DFT results

| formula | symmetry | theory | result | measured |
|---|---|---|---|---|
| C14H10Cl3NO4 | C2, no. 5 | r²SCAN+rVV10 | nearest neighbours (H–N) 1.03 Å; nearest neighbours (H–O) 1.06 Å; nearest neighbours (C–H) 1.08 Å; nearest neighbours (C–O) 1.23 Å; nearest neighbours (C–C) 1.38 Å; nearest neighbours (C–Cl) 1.72 Å | - |
| BaPtSn2 | Cmcm, no. 63 | r²SCAN | colour CIELAB (L*) 72; colour CIELAB (a*) 0.00; colour CIELAB (b*) 1; colour CIELAB (C*) 1 | - |
| TlAgUS3 | Cmcm, no. 63 | r²SCAN+rVV10 | energy above hull 0.0 meV/atom; cohesive energy 4.54 eV/atom; density 7.34 g/cm³; formation energy with spin-orbit coupling -1.058 eV/atom | - |
| ZrCoIn | P-62m, no. 189 | r²SCAN | mean Bader charge (Zr) 1.40 e; mean Bader charge (Co) -1.06 e; mean Bader charge (In) -0.34 e | - |
| Rb2CdZn2O4 | C2/m | r²SCAN | hole mass (along b) 0.72 m_e | - |
| Sc2InAl2 | Cmmm, no. 65 | r²SCAN | bulk modulus 82 GPa | - |
| YIrAl5 | P4/mmm, no. 123 | r²SCAN | colour CIELAB (L*) 77; colour CIELAB (a*) -3; colour CIELAB (b*) 5; colour CIELAB (C*) 6 | - |
| SrCa2YAu4 | R-3m, no. 166 | r²SCAN | colour CIELAB (L*) 71; colour CIELAB (a*) 19; colour CIELAB (b*) 12; colour CIELAB (C*) 22 | - |
| VMn6Ge | P4/mmm, no. 123 | r²SCAN | field gradient Vzz (V) -0.23 ×10²¹ V/m²; field gradient's asymmetry (V) 0.00; quadrupole coupling size (V) 0.295 MHz; highest NQR line (V) 0.063 MHz; field gradient Vzz (Ge) 0.62 ×10²¹ V/m²; field gradient's asymmetry (Ge) 0.00 | - |
| CsInO | Cmce | r²SCAN+rVV10 | permittivity at 633 nm (ε1) 1.3; permittivity at 633 nm (ε2) 1.4 | - |
| Rb6ThF12 | R-3, no. 148 | HSE | sizes of the largest moments within atomic spheres (F) 0.34 μB | - |
| TlScSn2Cl8 | P-1, no. 2 | r²SCAN+rVV10 | mean Bader charge (Tl) 0.78 e; mean Bader charge (Sc) 2.01 e; mean Bader charge (Sn) 1.35 e; mean Bader charge (Cl) -0.69 e | - |
| PdNpBr6 | C2/m, no. 12 | r²SCAN+rVV10 | mean Bader charge (Pd) 0.51 e; mean Bader charge (Np) 2.10 e; mean Bader charge (Br) -0.44 e | - |
| Sc2Ag | Cmcm, no. 63 | r²SCAN | nearest neighbours (Sc–Ag) 2.89 Å | - |
| KLiScBr5 | C2/c, no. 15 | r²SCAN with spin–orbit coupling | valence spin splitting 0.00 meV; valence spin splitting coefficient α 0.00 eV Å; conduction spin splitting 0.00 meV; conduction spin splitting coefficient α 0.00 eV Å | - |
| elpasolite K2NaAlF6 | - | r²SCAN | shear modulus 33.7 GPa; Young's modulus 83.8 GPa; Poisson ratio 0.24; density 3.04 g/cm³; hydrostatic bulk modulus 54.4 GPa; universal anisotropy index 0.07 | density = 2.99 g/cm³ (elpasolite, given as specific gravity) |